[rev-vdW-DF2] decomposition of chemisorbed or physisorbed CH3CH2CH2C to surface-bound CH3CH2CHC and H on Al/Rh-terminated RhAl(110): C-H distance in the transition state (breaking bond) = 1.64 Å, magnitude of the transition state's imaginary frequency (rigid slab) = 689 cm-1, net Bader charge on the adsorbate in the transition state = -0.87 e, zero-point correction to the forward barrier = -0.13 eV